Compound, Space group, Case, Method, Remark, Result
am-Al2O3 with a surface OH concentration of 7.2 per nm², -, "N atom (bonded to N and C, and to Al of the surface) of intact adsorbed benzotriazole, surface coverage 0.90 nm⁻²", r²SCAN on r²SCAN+rVV10 geometries, "one small patch, and a learned potential made the glass; the surface is metastable, as it has a lower form", "ground-state q_Bader(N) -0.81 e; Bader charge of N with the core hole (hole charge included) -0.85 e; number of electrons gained by the adsorbate on core-hole formation from Bader analysis, which overestimates the charge transfer 0.14"
(-111)-oriented monoclinic ZrO2 after surface hydroxylation (4.5 × 10¹⁴ OH/cm² in bridging sites), -, "N atom (in C9H24HfN3; bonded to 2 C and Hf, and to Zr of the surface; one of 2 alike) of the adsorbed product of the step O-H* + Hf(NEtMe)4 → O-Hf(NEtMe)3* + HNEtMe, surface coverage 0.75 nm⁻²", r²SCAN on r²SCAN+rVV10 geometries, the product may have lower forms, "ground-state q_Bader(N) -1.30 e; Bader charge of N with the core hole (hole charge included) -1.21 e; number of electrons gained by the adsorbate on core-hole formation from Bader analysis, which overestimates the charge transfer 0.22; difference between the highest and lowest initial-state N 1s shifts of like atoms 0.12 eV"
"amorphous Si3N4 with NH2 and NH surface densities of 4.3 and 4.3 nm⁻², respectively", -, "surface N atom (bonded to H and Si, and to Si of the adsorbate; 0.3 Å below the adsorbate-free surface's top heavy atom) beside reacted SiHMe3 (split into C3H9Si (on N) and H (on Si)), surface coverage 0.86 nm⁻²", r²SCAN on r²SCAN+rVV10 geometries, "one small patch, and a learned potential made the glass; the surface is metastable, as it has a lower form; other products may be lower", ground-state q_Bader(N) -2.00 e; Bader charge of N with the core hole (hole charge included) -1.59 e
sinoite (disilicon dinitride oxide), -, "substitutional antimony on the silicon site, q = -1", DFT (r2SCAN), -, "N QTAIM charge (single atom, 2.1 Å from the defect centre, lower-valued of 2 site types there) -2.17 e; q_Bader(N) for one atom 2.1 Å from the defect center (higher of 2 distinct values at this distance) -2.11 e; Bader charge of one O atom 2.1 Å from the defect center -1.51 e; Bader charge of one N atom 2.2 Å from the defect center -2.12 e; avg. Bader charge (3 Si sites, 3.0 Å from defect center) 3.11 e; Bader charge of one N atom 3.0 Å from the defect center -2.30 e"
hydroxyl-covered anatase TiO2(001) with a terminal OH density of 4.7 × 10¹⁴ cm⁻², -, "N atom (in C5H16NSi, which has no bond to the surface; bonded to H, 2 C and Si; donating an H bond to O) of reacted SiMe3(NMe2) (turned into C5H16NSi (with H from the slab, with no bond to the surface)), surface coverage 0.78 nm⁻²", r²SCAN on r²SCAN+rVV10 geometries, the real surface's full reconstruction is left out; other products may be lower, "ground-state q_Bader(N) -1.46 e; Bader charge of N with the core hole (hole charge included) -1.33 e; number of electrons gained by the adsorbate on core-hole formation from Bader analysis, which overestimates the charge transfer 0.11"
NH2-terminated AlN(0001) with NH3 replacing NH2 on one in four of the top Al atoms, -, "surface N atom (bonded to 3 H and Al; accepting an H bond from N, donating an H bond to F, donating 2 H bonds to N; level with the adsorbate-free surface's top heavy atom) beside reacted HF (split into F (on Al) and H (on N)), surface coverage 1.00 nm⁻²", r²SCAN on r²SCAN+rVV10 geometries, the slab has an unscreened polarization field; other products may be lower, ground-state q_Bader(N) -1.52 e; Bader charge of N with the core hole (hole charge included) -1.42 e
InGaZnO4 (IGZO), P2/m, "complex of substitutional tin on the indium site and substitutional nitrogen on the oxygen site, Ga and Zn ordered in rows, charge 0, on the O site with 1 Ga at 1.94 Å and 3 In at 2.21 to 2.23 Å and the In site with 6 O at 2.17 to 2.23 Å, atom: N with 1 Ga at 1.92 Å, 1 Sn at 2.09 Å and 2 In at 2.17 to 2.18 Å, part of the defect", DFT (r2SCAN), -, N Bader charge q (ground state) -1.56 e
"HfO2(-111) (monoclinic, hydroxylated, 2.3 terminal OH nm⁻² + 2.3 bridging OH nm⁻²)", -, "N atom (bonded to H, N and C; donating an H bond to O) of intact adsorbed benzotriazole, surface coverage 0.76 nm⁻²", r²SCAN on r²SCAN+rVV10 geometries, -, "ground-state q_Bader(N) -0.87 e; Bader charge of N with the core hole (hole charge included) -0.91 e; number of electrons gained by the adsorbate on core-hole formation from Bader analysis, which overestimates the charge transfer 0.15"
clean β-Ga2O3(010) surface, -, "N atom (in C2H6N; bonded to 2 C, and to 2 Ga of the surface) of the adsorbed product of the step SiMe3(NMe2) → SiMe3* + NMe2*, surface coverage 0.73 nm⁻²", r²SCAN on r²SCAN+rVV10 geometries, "the surface is metastable, as it has a lower form; the product may have lower forms", "ground-state q_Bader(N) -1.25 e; Bader charge of N with the core hole (hole charge included) -1.20 e; number of electrons gained by the adsorbate on core-hole formation from Bader analysis, which overestimates the charge transfer 0.39"
α-quartz silica, -, "complex of substitutional nitrogen on the oxygen site and substitutional arsenic on the silicon site, charge 0, atom: N with 1 As at 1.66 Å and 1 Si at 1.67 Å, part of the defect", DFT (r2SCAN), -, N Bader charge q (ground state) -1.68 e
"Mo(110)-(2×1)-O (θ = 1/2, 3-fold hollow sites)", -, "N atom (bonded to H, N and C) of intact adsorbed benzotriazole, surface coverage 0.89 nm⁻²", r²SCAN on r²SCAN+rVV10 geometries, -, "ground-state q_Bader(N) -0.84 e; Bader charge of N with the core hole (hole charge included) -0.99 e; number of electrons gained by the adsorbate on core-hole formation from Bader analysis, which overestimates the charge transfer 0.88"
Ru(0001) surface with a 1/4 ML p(2×2) oxygen adlayer in hcp hollow sites, -, "N atom (bonded to 2 H and C, and to Ru of the surface; donating an H bond to O) of intact adsorbed aniline, surface coverage 0.99 nm⁻²", r²SCAN on r²SCAN+rVV10 geometries, -, "ground-state q_Bader(N) -1.26 e; Bader charge of N with the core hole (hole charge included) -1.30 e; number of electrons gained by the adsorbate on core-hole formation from Bader analysis, which overestimates the charge transfer 0.39"
wurtzite gallium nitride, P63mc, "complex of the hydrogen interstitial and substitutional oxygen on the nitrogen site, charge 0, atom: N with 4 Ga at 1.92 to 1.96 Å, 2.4 Å from the defect", DFT (r2SCAN), -, N Bader charge q (ground state) -1.61 e; change in N Bader charge relative to the perfect crystal 0.00 e
added nitrogen atom in amorphous Ta36Si14N50, -, "in one cell, at the highest saddle of the easiest endless path, with nearby atoms Si 2.03, Ta 2.09, Ta 2.09, Si 2.19, Si 2.20, Ta 2.51 Å away", DFT (r2SCAN), a learned potential made the glass, N Bader charge -1.75 e; approx. partial volume V_N 5.3 Å³; maximum host-atom displacement (Ta atom) 0.24 Å
"clean, distorted cubic TaN(100) surface", -, "N atom (in C2H6N; bonded to 2 C, and to Ta of the surface) of reacted SiMe3(NMe2) (split into C3H9Si (on N) and C2H6N (on Ta)), surface coverage 0.65 nm⁻²", r²SCAN on r²SCAN+rVV10 geometries, "the thin slab distorts; the surface is metastable, as it has a lower form; other products may be lower", "ground-state q_Bader(N) -1.23 e; Bader charge of N with the core hole (hole charge included) -1.18 e; number of electrons gained by the adsorbate on core-hole formation from Bader analysis, which overestimates the charge transfer 0.45"
clean (100) surface of TiN, -, "surface N atom (bonded to 5 Ti, and to Ta of the adsorbate; 0.1 Å above the adsorbate-free surface's top heavy atom) beside intact adsorbed TaCl5, surface coverage 0.86 nm⁻²", r²SCAN on r²SCAN+rVV10 geometries, -, ground-state q_Bader(N) -1.88 e; Bader charge of N with the core hole (hole charge included) -1.57 e
clean (110) surface of RuAl, -, "N atom (bonded to 2 C and Hf) of intact adsorbed HfCp(NMe2)3, surface coverage 1.00 nm⁻²", r²SCAN on r²SCAN+rVV10 geometries, "partly dissociated, with a bond stretched by over 18%; at best metastable, as a reacted form is lower; the hole is probably overscreened in this small cell; a charge-transfer final state, so the main line may lie higher", "Bader charge of N with the core hole (hole charge included) -1.19 e; number of electrons gained by the adsorbate on core-hole formation from Bader analysis, which overestimates the charge transfer 0.77"
Ge (germanium), Fd-3m, "N substituting for Ge at an intrinsic stacking fault (ISF) on (111), q = +1", r²SCAN (VASP), -, QTAIM charge of N in the site adjacent to the fault plane -1.3 e; closest nitrogen–germanium contact at the position nearest the plane of the fault 2.120 Å; distance of the N atom from its nominal position when occupying the site nearest the fault plane 0.03 Å; Bader charge on N in the bulk-like region far from the fault -1.3 e; d_min(N–Ge) far from the fault 2.137 Å; N off-site displacement (far from the fault plane) 0.00 Å
amorphous HfO2 and amorphous SiO2 between TiN(001) electrodes with 1.7 more O per nm², -, N atom (bonded to 5 Ti at 2.11 to 2.17 Å and 1 Hf at 2.19 Å; in the electrode's outer plane against the amorphous HfO2) in a stack, DFT (r2SCAN), one small model of the interface, q_Bader(N) in the ground state -1.84 e
GaAs (gallium arsenide), F-43m, "N substituting for As at an intrinsic stacking fault (ISF) on (111), q = 0", r²SCAN (VASP), -, QTAIM charge of N in the site adjacent to the fault plane -1.4 e; closest nitrogen–gallium contact at the position nearest the plane of the fault 2.073 Å; distance of the N atom from its nominal position when occupying the site nearest the fault plane 0.01 Å; Bader charge on N in the bulk-like region far from the fault -1.4 e; d_min(N–Ga) far from the fault 2.075 Å; N off-site displacement (far from the fault plane) 0.00 Å
"metal-insulator-metal stack (monoclinic HfO2(001), TaN(001) electrodes)", -, N atom (bonded to 5 Ta at 2.03 to 2.15 Å; 4.3 Å into the electrode from the electrode's outer plane) in a stack, DFT (r2SCAN), "one small model of the interface; the stack has a lower, rebuilt form", q_Bader(N) in the ground state -1.68 e
adsorbate-free (111) surface of CoSi2 with Si/Co/Si as its top three atomic layers, -, "N atom (in C3H10AlN; bonded to 3 C and Al) of reacted AlH3(NMe3) (split into C3H11AlN (on Co and Si) and H (on Co)), surface coverage 0.91 nm⁻²", r²SCAN on r²SCAN+rVV10 geometries, other products may be lower, ground-state q_Bader(N) -1.29 e
clean Si(100)-p(2×2) with buckled dimers, -, "N atom (bonded to 2 C and Si, and to Si of the surface) of intact adsorbed SiH3(NEt2), surface coverage 0.85 nm⁻²", r²SCAN on r²SCAN+rVV10 geometries, "at best metastable, as a reacted form is lower", "ground-state q_Bader(N) -1.59 e; Bader charge of N with the core hole (hole charge included) -1.39 e; number of electrons gained by the adsorbate on core-hole formation from Bader analysis, which overestimates the charge transfer 0.29"